First-principles data

With r²SCAN ΔSCF, we obtain for Be on B's site next to interstitial H in h-BN (P63/mmc) (at the measured lattice, charge 0, atom: Be with 3 N at 1.53 to 1.65 Å, part of the defect) (remark: such values missed their lab check, which had only other elements) a Be 1s binding energy minus that of beryllium substituting for boron in charge state -1 of 2.13 eV.
Calculations on F on O's site next to interstitial H in wurtzite BeO (P63mc) (charge -2, atom: Be with 1 H at 1.40 Å, 3 O at 1.71 to 1.93 Å, 1 F at 1.75 Å and 2 Be at 2.07 to 2.20 Å, 1.4 Å from the defect) with r²SCAN ΔSCF (remark: such values missed their lab check, which had only other elements) yield a Be 1s core-level shift relative to the perfect crystal of -2.06 eV.
With r²SCAN ΔSCF, we obtain for Be at the Ga position adjacent to Se at the As position in zinc-blende gallium monoarsenide (F-43m) (charge 0, atom: Be with 3 As at 2.28 Å and 1 Se at 2.39 Å, part of the defect) (remark: such values missed their lab check, which had only other elements; one k-point can split like atoms by about 0.3 eV) a Be 1s binding energy minus that of beryllium substituting for gallium in charge state -1 of 0.70 eV.